* AgLi2Ge (R-3m), r2SCAN structure: r2SCAN with spin–orbit coupling + Boltzmann transport with a constant mean free path (remark: not checked against measurements) transverse orbital magnetoresistance Δρ/ρ (averaged over three axes, with field times mean free path at 100 T nm) 1.6 %, transverse orbital magnetoresistance Δρ/ρ (averaged over three axes, with field times mean free path at 1000 T nm) 56 %, longitudinal orbital magnetoresistance Δρ/ρ (averaged over three axes, with field times mean free path at 100 T nm) 1.2 %, longitudinal orbital magnetoresistance Δρ/ρ (averaged over three axes, with field times mean free path at 1000 T nm) 20 %
* Si + Rh system (two neutral atoms in free space), lowest electronic state found, the interaction energy over the bare nuclei's repulsion: scalar-relativistic r2SCAN (remark: not checked against measurements) screening function (0.2 Å apart) 0.249, screening function (0.25 Å apart) 0.191, screening function (0.3 Å apart) 0.151, screening function (0.35 Å apart) 0.122, screening function (0.4 Å apart) 0.0995, screening function (0.45 Å apart) 0.0800
* low-density a-InGaZnO4 model with ρ = 4.75 g·cm⁻³, O atom (neighbours In at 2.09 Å (which has 5 O), In at 2.14 Å (5 O), In at 2.22 Å (5 O), In at 2.32 Å (5 O); 2.66 Å from the defect) at an O vacancy (charge +2; the missing O was bonded to 3 In; nearest metals In at 2.3 Å, In at 2.5 Å, In at 2.7 Å, Ga at 3.2 Å and Ga at 3.6 Å): r2SCAN with half a core hole (remark: such values missed their lab check; a learned potential made the glass) shift of the onset of the O K-edge absorption (relative to the same atom without the defect) -0.08 eV, shift of the centroid of the O K-edge absorption (relative to the same atom without the defect) -0.38 eV
* niobium adatom on ruthenium (0001): DFT (PBEsol) (remark: the same calculation in r2SCAN+rVV10 missed its lab check on barriers) hopping diffusion barrier in the easiest direction 0.512 eV
* the gas-phase dissociative ionization e⁻ + CH2SiMe3 → SiMe3⁺ + CH2 + 2 e⁻, parent molecule: trimethylsilylmethyl radical: B2GP-PLYP-D3(BJ)//ωB97X-D3(BJ) (remark: not checked against measurements) thermochemical threshold energy at 0 K 10.47 eV
* α-cristobalite SiO2(101) surface with 4.9 single silanol groups per nm², surface O atom (bonded to Si, and to Hf of the adsorbate; 0.4 Å below the adsorbate-free surface's top heavy atom) beside the adsorbed product of the step O-Hf(C5H5)(NMe2)(OH)* + H2O → O-Hf(C5H5)(OH)2* + HNMe2 (earlier: HfCp(NMe2)3 binds at O-H and loses NMe2 as HNMe2, then H2O replaces the grafted group's NMe2 with OH, releasing HNMe2), coverage 0.61 per nm²: r2SCAN on r2SCAN+rVV10 geometries (remark: the product may have lower forms) Bader charge of O (ground state) -1.46 e, Bader charge of O (with the core hole, counting its charge) -0.83 e
* zircon-type hafnium silicate, Si vacancy, in its lowest form at each charge: DD-r2SCAN (remark: the supercell may bias an open shell's anisotropy; not checked against measurements) lowest principal value of the elastic dipole (positive if it expands the crystal) (charge -1, Fermi level at the valence band top) -3.7 eV, middle principal value of the elastic dipole (positive if it expands the crystal) (charge -1, Fermi level at the valence band top) 6.9 eV, highest principal value of the elastic dipole (positive if it expands the crystal) (charge -1, Fermi level at the valence band top) 13.0 eV
* Pca2_1 Hf0.5Zr0.5O2:Nb with 12.5% Nb and 3.12% charge-compensating vacancies, both on the cation sublattice, stress-free, one quasi-random Zr14Hf13Nb4O64 cell, uniform polarization reversal with oxygen crossing the cation planes, through Pbcm: DFT-LDA (remark: not checked against measurements) switching barrier 145.4 meV per formula unit, energy of the reversed state relative to the start, with the dopants left in place 2.3 meV per formula unit, spontaneous polarization (half the charge switched along c) 65.9 μC/cm²
* gas-phase reaction PCl2(OH) → PCl2 + OH: PBE0-D3(BJ) P-O distance to the leaving ligand in the reactant 1.604 Å, total Wiberg-Mayer bond order to the leaving ligand 0.91, relaxed force constant of the bond that breaks 480 N/m, Bader charge on the leaving ligand in the reactant -0.75 e, electronic dissociation energy to unrelaxed fragments 406 kJ/mol
* Mo (110), bare, reaction Mo(C6H6)2 → C12H11Mo* + H* (by C-H scission) at a full inhibitor layer of acetic acid (bound by AcOH → C2H3O* + O* + ½ H2; 3.9 per nm²), 1.54 nm² cell, gas at 10 Pa: transition-state theory on r2SCAN+rVV10 (remark: not checked against measurements; a structure isn't fully relaxed; assumes that the H is carried off; the top may be a constrained point on the way into the layer; with estimated vibrations) log10 of the net rate per site in s⁻¹, ignoring competing reactions (150 °C) -13.9, log10 of the net rate per site in s⁻¹, ignoring competing reactions (250 °C) -10.7, log10 of the net rate per site in s⁻¹, ignoring competing reactions (350 °C) -9.1
* Ga + Ta system (two neutral atoms in free space), lowest electronic state found, spin-unrestricted: scalar-relativistic r2SCAN net number of unpaired spins (0.8 Å apart) 2, net number of unpaired spins (0.9 Å apart) 2, net number of unpaired spins (1 Å apart) 2, net number of unpaired spins (1.1 Å apart) 2, net number of unpaired spins (1.2 Å apart) 2, net number of unpaired spins (1.3 Å apart) 2
* the gas-phase dissociative ionization e⁻ + In(allyl)2 → In(allyl) + allyl⁺ + 2 e⁻: ωB97M-V//ωB97X-D3(BJ) (remark: not checked against measurements; a structure keeps a stray imaginary mode) thermochemical threshold energy at 0 K 8.31 eV
* CCHCHO(a) → CCHCO(a) + H(a) on the Ir(111) facet: r2SCAN+rVV10//rev-vdW-DF2 (remark: not checked against measurements) reaction energy (each species adsorbed separately) -0.07 eV
* gas-phase dissociative electron attachment e⁻ + HfEtCl → HfEt + Cl⁻: CCSD(T)//ωB97X-D3(BJ) (remark: not checked against measurements; the spin-orbit correction may lower a closed shell slightly too much) thermochemical threshold energy at 0 K 1.78 eV
* P63mc GaN containing 2.7×10²¹ cm⁻³ of Mg_Ga substitutional defects (6.25% of Ga sites), periodic array of neutral dopants, at the undoped r2SCAN lattice, no spin-orbit coupling: LAK on r2SCAN geometries (remark: not checked against measurements) dopant scattering potential for holes (rms matrix element times cell volume, between states 0.61 Å⁻¹ apart and 0.17 eV from the band edge) 19 eV Å³
* clean Si(111)-2×2 with adatoms, band of the scissor of SiH2 bonded to C and Si (one mode per cell) at the reacting site after the step SiH3CH3(g) → SiH2CH3* + H* (at an adatom and the nearest rest atom (bare Si and bare Si)), 1.5 nm² cell: rev-vdW-DF2 (remark: the product may have lower forms) harmonic wavenumber 899 cm-1
* Sc-doped antipolar orthorhombic Pbca Hf0.5Zr0.5O2 with 6.25% Sc on the cation sites and 1.56% charge-compensating O vacancies on the O sites, clamped to the polar phase's (001) plane at +2% biaxial strain, in its own lowest orientation, one quasi-random Hf15Zr15Sc2O63 cell: HSE06 on r2SCAN+rVV10 geometries (remark: not checked against measurements) energy relative to the polar Pca21 film -13.3 meV per formula unit
* monoclinic HfO2 (P21/c), F on O's site next to F on O's site, charge -1, spin 1/2, on the O site with 3 Hf at a mean 2.08 Å and the O site with 3 Hf at a mean 2.08 Å, about C1 symmetry, nucleus: O with 4 Hf at 2.13 to 2.19 Å, 2.18 Å from the atom with the most spin: r2SCAN on HSE06 geometries (remark: in a test radical the isotropic part was over 25% off the all-electron value) isotropic ¹⁷O hyperfine coupling a -11.7 MHz, axial ¹⁷O hyperfine coupling b (A∥ = a + 2b) -5.93 MHz
* silylation channel of the gas-phase NiCl2 + SiH4 reaction leading to Ni(SiH3)Cl + HCl: PBE0-D3(BJ)//ωB97X-D3(BJ) (remark: not checked against measurements; the saddle lies below the separated products) activation enthalpy at 298 K (from separated reactants, triplet path) 87.4 kJ/mol
* a 3-atom Pt cluster on TiN(111), with a full layer of NH in the places of the next N, unreacted with the surface: DFT (PBEsol) (remark: the same calculation in r2SCAN+rVV10 missed its lab check; rests on an intact structure that is metastable against reacting with the surface; an idealized termination) energy of the heaped or upright form less the flat-lying form -1.06 eV
* Si-H oxidation in Si(GeH3)F2-H (SiGe model cluster) by CH3COOOH(aq), 3 further explicit waters, etchant at 1 mol/L, multistep oxidation: PBE0-D3(BJ)/SMD//B3LYP-D4 (remark: this method missed its lab check) Gibbs energy barrier at 25 °C (largest rise from the reactants or any minimum reached first) 57.3 kJ/mol, log10 of the Eyring rate per bond in s⁻¹ (25 °C, 1 mol/L of etchant) 2.8
* gas-phase reaction YCp2(NH2) → YCp2 + NH2: PBE0-D3(BJ) (remark: not checked against measurements) bond dissociation enthalpy at 298 K 406.8 kJ/mol, reaction entropy at 298 K and 1 bar 164 J/(mol K)
* In2O3(s) (Ia-3), etch reaction 1/2 In2O3(s) + 3 HCl(g) + 2 CO(g) → InCl3(CO)2(g) + 1.5 H2O(g): HSE06-D3(BJ)//r2SCAN+rVV10 (remark: only r2SCAN+rVV10 has a lab check's verdict) overall reaction energy per atom removed -0.95 eV
* FeB-type TiSi (Pnma), r2SCAN structure, axes b < c < a: hybrid DFT (HSE06) mean Fermi velocity 4.83 ×10⁵ m/s